Simulation summary

ε-AuSn2 (1 0 0) surface, 6.9 Å film; DFT (PBE) (remark: doubtful: it includes the strain energy of another functional's geometry); E_surf 0.56 J/m^2